First-principles data

Task: estimate the HISS result for an N vacancy with added H near the interface of Si₃N₄ on the polar faces of Al₀.₂₅Ga₀.₇₅N (1.2 Å inside a-Si₃N₄, from interface 1, the metal face (0001) of Al₀.₂₅Ga₀.₇₅N against Si₃N₄) (remark: one site in one model; shallow levels aren't counted; the passivant doesn't stay bonded at the defect; its depth differs with its charge).
Answer: lowest-energy charge state with the Fermi level at the Al₀.₂₅Ga₀.₇₅N valence band edge 4 e and stable charge state at the CBM of Al₀.₂₅Ga₀.₇₅N 0.00 e

Task: estimate the TASK result for O interstitial near SiO₂ on both polar faces of Al₀.₂₅Ga₀.₇₅N (2.4 Å into the Al0.25Ga0.75N from interface 2, the N face, (000-1), of Al0.25Ga0.75N against SiO2, bonded to 2 Al + 2 Ga at charge +2, bonded to 2 Al + 1 Ga at charge -2) (remark: one site in one model; shallow levels aren't counted; includes a wider rearrangement of the stack; the defect moves or rebonds away from this site).
Answer: lowest-energy charge state with the Fermi level at the Al₀.₂₅Ga₀.₇₅N valence band edge 2 e and stable charge state at the CBM of Al₀.₂₅Ga₀.₇₅N -2 e

Q: What does r2SCAN give for O on N's site with added H near the interface of Al2O3 on Al0.25Ga0.75N(0001) (3.6 Å into the Al0.25Ga0.75N from interface 1, the Ga face, (0001), of Al0.25Ga0.75N against Al2O3) (remark: one site in one model; shallow levels aren't counted)?
A: The lowest-energy charge state with the Fermi level at the Al₀.₂₅Ga₀.₇₅N valence band edge is 2 e and the stable charge state at the CBM of Al₀.₂₅Ga₀.₇₅N is 0.00 e.